NiAl (CsCl prototype), Σ5 (310)[001] symmetric tilt GB, W on Al site, solute concentration at the boundary of 1 atom/0.78 nm²
functional: DFT-PBEsol
remark: not checked against measurements
impurity segregation energy at the most favourable site with respect to a substitutional lattice site in bulk NiAl (negative = exothermic): -0.36 eV

amorphous Al2O3 with 7.2 OH/nm², reaction O-H* + HfCp(OMe)3 → O-Hf(OMe)3* + CpH (HfCp(OMe)3 = (cyclopentadienyl)trimethoxohafnium), cell footprint 1.11 nm²
functional: optB88-vdW//r2SCAN+rVV10
remark: r2SCAN+rVV10 missed its lab check on barriers; a higher saddle may lie on the way; a lower path may exist; crowded by its periodic images; one patch of a glass that a learned potential made; other bonds change too; the slab has a lower form
activation barrier from the adsorbed state: 1.02 eV
ETS − E(separated reactants): -0.95 eV

gas-phase dissociation SnMe(SiH3)⁻ → Sn(SiH3) + CH3⁻
functional: ωB97M-V//ωB97X-D3(BJ)
remark: not checked against measurements
0 K dissociation energy: 3.57 eV

gas-phase reaction TaCl(NH2)4 → TaCl(NH2)3 + NH2
functional: ωB97M(2)//PBE0-D3(BJ)
remark: not checked against measurements
enthalpy of bond dissociation at 298 K: 371.2 kJ/mol

aqueous cleavage of the Zn-O bond of Zn(OH)(H2O)2-OZn(OH)(H2O)2 (a cluster model of an oxide of In, Ga, Zn or Sn, such as IGZO or ITO) by oxalic acid, 3 added explicit waters, c(etchant) = 1 mol/L, via initial addition of the new group to the metal
functional: r2SCAN-D4/SMD//B3LYP-D4
remark: this method missed its lab check; the metal has fewer neighbors than in many solids, so may react far more easily than its film; the metal may hold too few waters; ωB97M-V's barriers on metals are below measured ones; forms with a further bridge, which can be much lower, were left out
largest free energy barrier at 25 °C measured from the reactants or any preceding minimum: 23.3 kJ/mol
log₁₀(k_TST/s⁻¹) per bond (25 °C, [etchant] = 1 M): 8.7

amorphous InGaZnO4 of low density (4.75 g/cm³), In atom (neighbours O at 2.10, 2.14, 2.27 and 2.44 Å; H at 1.78 Å; nearest metal Ga at 3.27 Å; 1.78 Å from the defect) at an O vacancy holding one H (charge -1; as H on metal; the missing O was bonded to 3 In; nearest metals In at 2.0 Å, In at 2.6 Å, In at 2.9 Å, Zn at 3.1 Å and In at 3.6 Å)
functional: LAK ΔSCF on r2SCAN geometries
remark: not checked against measurements; a learned potential made the glass; metals trap two of the electrons, and in HSE06 such forms are almost never as stable as charge +1; without the cell's charged background, about 0.2 eV higher per unit of positive charge
In 3d core-level binding energy shift relative to the In average in the defect-free film: 0.36 eV

gaseous PFBr, name: bromofluorophosphorus
functional: B2GP-PLYP-D3(BJ)//ωB97X-D3(BJ)
remark: not checked against measurements
vertical ionisation energy (VIE): 8.77 eV
first adiabatic ionization energy: 8.60 eV
EA (vertical): 1.01 eV
electron affinity (adiabatic): 1.26 eV
first VDE of the corresponding monoanion: 1.44 eV

CH2CH on the Al-terminated (110) surface of Al3Ta
functional: RPBE//rev-vdW-DF2
remark: the same calculation in rev-vdW-DF2 missed its lab check
ΔE_form (ref. CH4(g) and H2(g)): 2.72 eV

ScOs2 (P63/mmc)
functional: RPBE
remark: not checked against measurements
(ρ₀λ)_a, constant mean free path: 17.6 ×10⁻¹⁶ Ω m²
ρ₀λ product along c (constant mean free path approximation): 6.09 ×10⁻¹⁶ Ω m²
product of bulk resistivity and electron mean free path, averaged over current directions, with constant mean free path: 10.8 ×10⁻¹⁶ Ω m²

AlN(0001) with θ(NH2) = 0.75 and θ(NH3) = 0.25 per top-layer Al atom, Mo(CO)6 adsorbed, cell footprint 1.00 nm²
functional: rev-vdW-DF2//r2SCAN+rVV10
remark: not checked against measurements; the polar slab has an unscreened field
adsorption energy for molecular (undissociated) adsorption, negative if favourable: -0.35 eV

amorphous indium gallium zinc oxide (In:Ga:Zn = 1:4:1 in atomic ratio) with interstitial oxygen, at a site where it rests at charge 0 as a peroxide ion, with O bonded to Ga at 2.03 Å, Ga at 2.10 Å, and O bonded to Zn at 2.03 Å, In at 2.17 Å, In at 2.25 Å, Fermi level at the conduction band minimum, against ½O2
functional: DFT-HSE06
remark: a learned potential made the glass; not checked against measurements, and a related check on crystals missed; a single hole may be bound too weakly; one site in one model
defect formation energy E^f[X^q] for q = -1: -0.20 eV

dissociation of ZrO(OH)2⁺ into ZrO(OH)⁺ and OH in the gas phase
functional: ωB97M-V//ωB97X-D3(BJ)
remark: not checked against measurements
0 K dissociation energy: 2.59 eV